Computed values

Y2Sc3N5 [I4/mmm], (110) surface, 9.3 Å film
functional: PBEsol
workfunction: 3.25 eV

Ga2TeSe [P3m1, #156], 2D slab, layer number N = 1
functional: PBE+D3(BJ)
⟨dNN⟩: 2.514 Å
thickness between the outermost atoms: 4.907 Å
a-axis lattice constant: 3.931 Å

bcc gold, substitutional magnesium (MgAu), 1 out of 32
functional: PBEsol
substitution energy E_sub: -1.47 eV

HfZrGe2O8 [I-4, #82], neutral zirconium-on-germanium antisite (ZrGe) (site 1 of 2), 24-atom cell, μi = μi(pure element)
functional: SevenNet-0 (machine-learned potential)
formation enthalpy: -4.31 eV

AgAuCu2In8 [P422]
functional: PBEsol
density of states within about 0.4 eV of the Fermi energy: 0.344 states/eV per atom
mixing energy relative to AgCuIn4 and AuCuIn4 in the I422 structure: -1.020 meV/atom

Pt3NiSi4 [P2_1/m, #11], (0 1 0) slab, t_film = 7.1 Å
functional: r2SCAN
⟨dNN⟩: 2.305 Å
slab thickness between the outermost nuclei: 5.407 Å
min. internuclear distance: 2.182 Å

Al2PAs [Pmn2_1, #31]
functional: MACE-MPA-0 (machine-learned potential)
lowest zone-centre optic mode frequency (negative when imaginary): 96.07 cm^-1

Cd3In2GeO8 [Cm, #8]
functional: HSE06@PBE
theoretical Eg: 1.79 eV